First-principles data

formula	theory	remark	result
SrAgP(10-10) [P6_3/mmc] grown on ScNiSb(100) [F-43m]	r2SCAN+rVV10	-	work of separation 1.47 J/m²; shortest distance across 2.31 Å; interface dipole -0.332 eV
P4/mmm MnPt(110) on Fm-3m ThO2(110)	r2SCAN+rVV10 with HSE06 band edges	this method failed a lab check: a barrier's change between two metals on one substrate	electron barrier 2.36 eV; hole barrier 3.67 eV
NbIr(100) [P4/mmm] grown on LaMg(110) [Pm-3m], fit 3	r2SCAN+rVV10	-	work of separation 3.76 J/m²; shortest distance across 2.69 Å; contact potential 1.15 eV
Rh(100) [Fm-3m] grown on Ba2SnO4(001) [I4/mmm], fit 2	r2SCAN+rVV10	this method failed a lab check: work of separation	work of separation 1.11 J/m²
SrTiO3/CaHfO3 heterojunction, pseudomorphic on AgNbO3(001)	a dielectric-dependent hybrid + SOC	this method failed a lab check: barrier for electrons	electron barrier from the first layer into the second 2.60 eV
SiO2(100) (rutile type) covered by TiN(001)	r2SCAN+rVV10 with HSE06 band edges	-	electron barrier 1.54 eV
IrLa on amorphous ZrO2	DFT (r2SCAN)	a learned potential made the glass	work function of the parted electrode 2.75 eV; unrelaxed work of separation 3.29 J/m²
Cu3Sn(100) [Pmmn] grown on PtCoO2(0001) [R-3m]	r2SCAN+rVV10	-	work of separation 5.07 J/m²; shortest distance across 2.60 Å; contact potential -0.552 eV
P63/mmc Re(10-10) on Fm-3m TiN(100)	r2SCAN+rVV10	-	work of separation 2.60 J/m²; shortest distance across 2.07 Å; contact potential 2.06 eV
In0.0625Al0.9375N/Al0.9375Ga0.0625N heterojunction, pseudomorphic on GaN(0001)	HSE06 + SOC	this method failed a lab check: barrier for holes	hole barrier from the first layer into the second -0.0585 eV
Ru2Si(010) [Pnma] grown on HfO2(100) [P4_2/nmc]	r2SCAN+rVV10	-	shortest distance across 1.75 Å; interface dipole 1.51 eV
amorphous Ti0.7Hf0.3O2/4H-SiC insulator-semiconductor interface	r2SCAN with hybrid band edges	a learned potential made the glass; this method failed a lab check: barrier for electrons	electron barrier -0.222 eV